Simulation summary

With DFT-LDA, we obtain for hexagonal Ga4Se3S (space group P-6m2) (remark: doubtful: it includes the strain energy of another functional's geometry) a formation energy per atom of -0.58 eV atom⁻¹. Calculations on triclinic Hg6TeS5 (space group P1) with GGA-PBEsol yield a formation energy per atom of -0.14 eV atom⁻¹. With HSE, we obtain for hexagonal Rh3MgCa2 (space group P63/mmc) (remark: doubtful: it includes the strain energy of another functional's geometry) a formation energy per atom of -0.47 eV atom⁻¹. With SevenNet-l3i5 (machine-learned potential), we obtain for Pd4AuIn (space group C2/m) a formation energy per atom of -0.33 eV atom⁻¹.